At the DFT-r2SCAN level, the Mg-Zr-Zn-Al compound MgZrZnAl (No. 47) shows a C11 of 149 GPa, a C12 of 70.3 GPa, a C13 of 65.0 GPa, a C22 of 162 GPa, a C23 of 34.3 GPa and a C33 of 153 GPa. According to DFT-r2SCAN, titanium ruthenium arsenide (Ti2Ru3As2) (No. 160) has a C11 of 342 GPa, a C12 of 147 GPa, a C13 of 147 GPa, a C33 of 313 GPa, a C44 of 77.8 GPa and a C14 of -1.8 GPa. At the DFT-r2SCAN level, calcium yttrium nitride (Ca3Y3N5) (No. 2) shows a C11 of 194 GPa, a C12 of 48.7 GPa, a C13 of 37.7 GPa, a C22 of 180 GPa, a C23 of 68.5 GPa and a C33 of 156 GPa. At the DFT-r2SCAN level, Sr2Pd2Ge (Fdd2) shows a C11 of 77.2 GPa, a C12 of 50.1 GPa, a C13 of 37.4 GPa, a C22 of 94.1 GPa, a C23 of 40.5 GPa and a C33 of 86.2 GPa. According to DFT-r2SCAN, indium aluminum nitride (InAl2N3) (No. 9) has a C46 of -43.0 GPa. At the DFT-r2SCAN level, the Nb-Co-Ni compound NbCoNi2 (No. 38) shows a C11 of 382 GPa, a C12 of 130 GPa, a C13 of 109 GPa, a C22 of 369 GPa, a C23 of 155 GPa and a C33 of 353 GPa. At the r2SCAN+U+rVV10 level, cobalt oxide (CoO2) (No. 12) shows a C11 of 363 GPa, a C12 of 116 GPa, a C13 of 22.9 GPa, a C22 of 292 GPa, a C23 of 19.6 GPa and a C33 of 49.8 GPa. At the DFT-r2SCAN level, strontium silver fluoride (SrAg3F6) (No. 65) (remark: elastically unstable) shows a C11 of 87.8 GPa, a C12 of 49.9 GPa, a C13 of 44.9 GPa, a C22 of 85.7 GPa, a C23 of 51.4 GPa and a C33 of 71.8 GPa.